Calculated properties

* Bi₂NiO₆ (P4₂/mnm, No. 136): r²SCANh (remark: the magnetic order is undecided) maximum local moment m_max 1.68 Bohr magnetons, saturation magnetization 0.00 T
* K₃Cr(O₂)₄ (I-42m, No. 121): DFT (r2SCAN) (remark: the magnetic order is undecided) maximum local moment m_max 1.05 Bohr magnetons, saturation magnetization 0.07 T, energy gain of the FM state over the most stable alternative spin configuration 0.0 meV per magnetic atom
* Sr8Y3Cu8RhNb4O32 (P1): r²SCAN+U maximum local moment m_max 1.20 Bohr magnetons, saturation magnetization 0.03 T, energy gain of the FM state over the most stable alternative spin configuration -141 meV per magnetic atom
* Mn2Fe5 (P-1): DFT (r2SCAN) maximum local moment m_max 3.58 Bohr magnetons, saturation magnetization 1.73 T, magnitude of the spin polarisation of the Fermi-level density of states 28 %, energy gain of the FM state over the most stable alternative spin configuration -11 meV per magnetic atom
* Ni5Si (Cmmm): DFT (r2SCAN) maximum local moment m_max 0.47 Bohr magnetons, saturation magnetization 0.35 T, magnitude of the spin polarisation of the Fermi-level density of states 53 %, energy gain of the FM state over the most stable alternative spin configuration 16 meV per magnetic atom
* Eu₂Y (P6₃/mmc, No. 194): r²SCAN+rVV10 maximum local moment m_max 7.33 Bohr magnetons, saturation magnetization 0.06 T, magnitude of the spin polarisation of the Fermi-level density of states 36 %, energy gain of the FM state over the most stable alternative spin configuration -28 meV per magnetic atom
* Zr₄CN (C2/m, No. 12): DFT (r2SCAN) (remark: the magnetic order is undecided) maximum local moment m_max 0.09 Bohr magnetons, saturation magnetization 0.14 T, magnitude of the spin polarisation of the Fermi-level density of states 29 %
* Fe₅Ga₃Ge₂ (C2/m, No. 12): DFT (r2SCAN) maximum local moment m_max 2.62 Bohr magnetons, saturation magnetization 0.00 T, magnitude of the spin polarisation of the Fermi-level density of states 0.00 %, energy gain of the FM state over the most stable alternative spin configuration -52 meV per magnetic atom
* U2Co3Si (P63/mmc): DFT (r2SCAN) maximum local moment m_max 0.90 Bohr magnetons, saturation magnetization 0.00 T, magnitude of the spin polarisation of the Fermi-level density of states 0.00 %
* Zn₈PdSc₁₅O₃₂ (C2/m, No. 12): DFT (r2SCAN) (remark: the magnetic order is undecided) maximum local moment m_max 0.54 Bohr magnetons, saturation magnetization 0.02 T, energy gain of the FM state over the most stable alternative spin configuration 0.0 meV per magnetic atom
* HfTi₂Sn (Cmcm, No. 63): DFT (r2SCAN) maximum local moment m_max 0.74 Bohr magnetons, saturation magnetization 0.00 T, magnitude of the spin polarisation of the Fermi-level density of states 0.00 %, energy gain of the FM state over the most stable alternative spin configuration -25 meV per magnetic atom
* Fe₂Co₅Ge (Pbam, No. 55): DFT (r2SCAN) maximum local moment m_max 3.01 Bohr magnetons, saturation magnetization 1.76 T, magnitude of the spin polarisation of the Fermi-level density of states 47 %, energy gain of the FM state over the most stable alternative spin configuration 146 meV per magnetic atom